Simulation summary

Crystal  Space group  Theory  Mixing energy relative to HgZn4STe4 and HgCd4STe4 in the I-4 structure [meV atom⁻¹]
monoclinic ordered Hg0.2Zn0.4Cd0.4S0.2Te0.8  C2  PET-OMat-S+D3(BJ) (machine-learned potential)  1.402